Computed values

[DFT (r2SCAN)] amorphous In-Ga-Zn-O (In:Ga:Zn = 1:1:2), In atom (bonded to 5 O and 1 H; to 5 O without the defect; 1.90 Å from the defect) at interstitial H (charge -1; as H on metal; nearest metals Zn at 1.7 Å, In at 1.9 Å, Zn at 2.3 Å, Zn at 2.9 Å and Ga at 3.1 Å) (remark: such values missed their lab check, which had only other elements; a learned potential made the glass; usually not the lowest form at this charge; includes a lasting rearrangement of the glass): ¹¹⁵In quadrupolar coupling constant C_Q = -170 MHz, electric-field-gradient (EFG) asymmetry η = 0.23